First-principles data

Compound	Symmetry	System	Theory	Calculated band gap [eV]	observed
Ru₂NbTi	P4/mmm, #123	sheared by +2.4% between the [100] and [001] axes	HSE12	0.00	-
RuSrBa₂Se₆	R3̄, #148	-	PBEsol+DMFT	0.00	-
HfRu₂Ge₂	I4/mmm, #139	-	HSE12s	0.00	-
Ga3NPSb	P3m1	-	LDA	0.00	-
ZnS	P63mc	-	PBEsol+D3(BJ)	2.01	ZnS (cubic, F-43m): band gap 3.8 eV (single crystal)
sodium yttrium oxide	P6₃/mmc, #194	under uniaxial strain of -1% in the [112̄0] direction	r2SCAN	4.70	-
Nb₃Mo₂TiC₃	R3, #146	-	LDA	0.00	-
TaLaBa₂O₆	R3̄, #148	-	HSE06	5.19	-
Fe4Ga3	I4/mmm	-	HSE06	0.00	-
Sn₂CdPbSe₄	C2/m, #12	-	HSE06	0.77	-
Cs4H4TeSSe2	Cm	-	HSE06	3.59	-
Zn3Ga2O6	R3m	-	r2SCAN+rVV10	1.51	-